DFT results

At the GGA-PBEsol level, Zr2TaC2N (P-3m1, trigonal) shows an ab-plane ρ × λ of 9.920 10⁻¹⁶ Ω m², a ρλ product along [001] of 13.69 10⁻¹⁶ Ω m², a νH of 0.223, an aggregate compressional wave velocity VP of 7.534 km/s, a transverse elastic wave velocity in the polycrystal of 4.501 km/s and a θD from elastic constants of 651.7 K.

According to GGA-PBEsol, NiAs-type nickel monoantimonide (+3% [0001] uniaxial strain) has an ab-plane ρ × λ of 9.310 10⁻¹⁶ Ω m², a ρλ product along [001] of 10.07 10⁻¹⁶ Ω m², a ΔE vs. the undeformed cell of 6.339 meV atom⁻¹ and a stress along the uniaxial loading direction (positive for tension) of 4.173 GPa.

According to r2SCAN meta-GGA, beta-elemental tin (I41/amd, tetragonal) ((001) biaxial strain, ε = +4.5%) has an ab-plane ρ × λ of 7.924 10⁻¹⁶ Ω m², a ρλ product along [001] of 9.758 10⁻¹⁶ Ω m², a ΔE vs. the undeformed cell of 30.91 meV atom⁻¹ and a mean in-plane stress σ∥ (positive = tensile) of 3.649 GPa.

According to GGA-PBE, AlB2-type tantalum diboride has an ab-plane ρ × λ of 5.775 10⁻¹⁶ Ω m² and a ρλ product along [001] of 5.545 10⁻¹⁶ Ω m².

At the GGA-PBEsol level, TiAgGa2 (P3m1, trigonal) (with the lattice vectors of TiAgAl2) shows an ab-plane ρ × λ of 9.963 10⁻¹⁶ Ω m² and a ρλ product along [001] of 16.19 10⁻¹⁶ Ω m².

According to GGA-PBEsol, HfF2 (I4/mmm) has an ab-plane ρ × λ of 23.12 10⁻¹⁶ Ω m² and a ρλ product along [001] of 5.222 10⁻¹⁶ Ω m².

At the GGA-PBEsol level, TaNbMoP3 (P-6, hexagonal) shows an ab-plane ρ × λ of 15.22 10⁻¹⁶ Ω m², a ρλ product along [001] of 14.77 10⁻¹⁶ Ω m², a νH of 0.244, an aggregate compressional wave velocity VP of 6.798 km/s, a transverse elastic wave velocity in the polycrystal of 3.954 km/s and a θD from elastic constants of 529.1 K.

At the GGA-PBEsol level, 4H hexagonal elemental silver (pressure: 5 GPa) shows an ab-plane ρ × λ of 8.268 10⁻¹⁶ Ω m² and a ρλ product along [001] of 8.562 10⁻¹⁶ Ω m².